Calculated properties

r2SCAN+U run on Mg₂NiO₃ (C2/m, no. 12), neutral O-site vacancy (VO), O-rich finished: defect formation energy = 6.3 eV
DFT-r2SCAN run on CuCrVS₄ (Imma, no. 74) (remark: with most of the surface rearranged) finished: elongation of the equilibrium morphology = 1.04, flatness of the minimum-surface-energy crystal shape = 1.111, surface area fraction of the dominant form on the equilibrium crystal shape = 45 %, surface energy weighted by Wulff facet area fractions = 0.68 J m⁻², formation energy E_f of 5 nm NPs = -0.853 eV atom⁻¹
DFT-r2SCAN run on Zr₃Nb₂Ga₃ (P6₃/mcm, no. 193) finished: calculated band gap = 0.0 eV
r2SCAN with independent particles and HSE06's gap, at 589 nm run on YAlSe₃ (P2₁/c, no. 14), gap: HSE06, wavelength: 589, thickness: 500 finished: sub-direct-gap refractive index n(589 nm) = 2.55, birefringence at 589 nm (if below the direct band gap) = 0.012
DFT-HSE06 run on Bi₄Si₅O₁₄(AsO₄) (Pm, no. 6) (remark: the magnetic order is undecided) finished: max. atomic moment = 0.18 μ_B, saturation magnetization = 0.03 T, min(E_non-FM) − EFM = 0.0 meV per magnetic atom
DFT-r2SCAN run on CaAuCd (Pnma, no. 62), (112) face finished: surface energy γ = 0.8 J m⁻²
DFT-r2SCAN run on Tl₂ZrTe₃ (P2₁/m, no. 11) finished: total magnetic moment per atom = 0.0 μB/atom
DFT-r2SCAN run on famatinite-type InGa₃P₄ finished: shear modulus G = 50 GPa, Young's modulus (Y) = 125 GPa